Formula & Space group & Functional & Result \\
\hline
monoclinic Sr$_{2}$NiNbO$_{6}$ & C2/m & HSE06 & maximum absolute local magnetic moment on Ni (atomic-sphere integration) 0.95 μ_B \\
triclinic Ni(CO$_{3}$)(O$_{2}$) & P1 & HSE06 & maximum absolute local magnetic moment on Ni (atomic-sphere integration) 1.66 μ_B; maximum absolute local magnetic moment on O (atomic-sphere integration) 0.61 μ_B \\
rhombohedral Ba$_{3}$Rh$_{2}$IrO$_{9}$ & R$\bar{3}$m & HSE06 & maximum absolute local magnetic moment on Rh (atomic-sphere integration) 0.44 μ_B; maximum absolute local magnetic moment on O (atomic-sphere integration) 0.16 μ_B \\
Rb2LaOsO6 & Fm-3m & HSE06 & maximum absolute local magnetic moment on Os (atomic-sphere integration) 0.51 μ_B \\
BaPtIO6 & P312 & HSE06 & maximum absolute local magnetic moment on O (atomic-sphere integration) 0.13 μ_B \\
cubic Sr$_{2}$YbReO$_{6}$ & Fm$\bar{3}$m & HSE06 & maximum absolute local magnetic moment on Yb (atomic-sphere integration) 0.97 μ_B; maximum absolute local magnetic moment on Re (atomic-sphere integration) 0.90 μ_B \\
CeOCl & P4/nmm & HSE06 & maximum absolute local magnetic moment on Ce (atomic-sphere integration) 0.94 μ_B \\
triclinic Fe$_{2}$OsCl$_{8}$ & P$\bar{1}$ & HSE06 & maximum absolute local magnetic moment on Fe (atomic-sphere integration) 3.53 μ_B; maximum absolute local magnetic moment on Os (atomic-sphere integration) 1.21 μ_B \\